Calculated properties

We ran r²SCAN+U on Ta2V4O9 (space group C2/c) and found that its calculated Kane energy of the transition across the least direct gap is 0.00 eV, its calculated height of the onset of absorption above the band gap is 0.12 eV, its birefringence at 589 nm is 0.461 and its refractive index at 589 nm is 3.03. We ran r2SCAN on Ba4YBi2TaO12 (space group P2/m) (gap: HSE06, wavelength: 589, thickness: 500) and found that its calculated Kane energy of the transition across the least direct gap is 0.63 eV. When LaTiO2N (space group I212121) (gap: HSE06, wavelength: 589, thickness: 500) is calculated with r2SCAN, the calculated Kane energy of the transition across the least direct gap is 0.84 eV. When GaGe2AsH2Cl2 (space group P3m1) is calculated with r2SCAN, the calculated Kane energy of the transition across the least direct gap is 11.76 eV. When Pb2HfTiO6 (space group P21/c) (gap: HSE06, wavelength: 532, thickness: 500) is calculated with r2SCAN, the calculated Kane energy of the transition across the least direct gap is 0.00 eV. When K2Se5 (space group C2/m) is calculated with r²SCAN+rVV10, the calculated Kane energy of the transition across the least direct gap is 0.73 eV. We ran r2SCAN on W15Te6Se10S14 (space group Cm) and found that its calculated Kane energy of the transition across the least direct gap is 0.00 eV. We ran r2SCAN on Cs2Sn5Si3B16N16F24 (space group P1) (gap: HSE06, wavelength: 589, thickness: 500) and found that its calculated Kane energy of the transition across the least direct gap is 0.00 eV. When FeVO3 (space group R3c) is calculated with r²SCAN+U, the calculated Kane energy of the transition across the least direct gap is 0.02 eV, the calculated height of the onset of absorption above the band gap is 0.22 eV, the birefringence at 589 nm is 0.022 and the refractive index at 589 nm is 2.21. We ran r2SCAN on Li2CuIn2AlTe6 (space group I-42d) (gap: HSE06, wavelength: 248, thickness: 500) and found that its calculated Kane energy of the transition across the least direct gap is 2.19 eV. We ran r²SCAN+rVV10 on TeSeO4 (space group Cc) (gap: HSE06, wavelength: 589, thickness: 500) and found that its calculated Kane energy of the transition across the least direct gap is 2.06 eV. We ran r2SCAN on PrAc2RhO7 (space group Cmcm) (remark: 4f levels left out) and found that its calculated Kane energy of the transition across the least direct gap is 0.01 eV. We ran r2SCAN on DyWN3 (space group Pna21) (remark: 4f levels left out) and found that its calculated Kane energy of the transition across the least direct gap is 0.31 eV. We ran r²SCAN+rVV10 on RbErMgBr6 (space group P312) (gap: HSE06, wavelength: 589, thickness: 500) (remark: 4f levels left out) and found that its calculated Kane energy of the transition across the least direct gap is 4.68 eV. When Ga4Se3 (space group Pnnm) is calculated with r2SCAN, the calculated Kane energy of the transition across the least direct gap is 1.87 eV. When KCdAs (space group P63/mmc) is calculated with r²SCAN+rVV10, the calculated Kane energy of the transition across the least direct gap is 9.14 eV.